{"formula": "half-Heusler YNiSb", "xc": "revPBE+D3", "calculated band gap [eV]": 0.3}